Computed values

crystal  case  functional  remark  stable charge from the valence band maximum to the conduction band minimum of ZnO [e]
oxygen vacancy (V_O) close to the interface of ZnO(11-20) with amorphous Al2O3  distance to interface 1 = 1.7 Å, in a-Al2O3, Al coordination number 3  TASK  one site in one model; shallow levels aren't counted; a nearby site is lower; a lower state of another sort isn't counted; a lower structure may be missing  2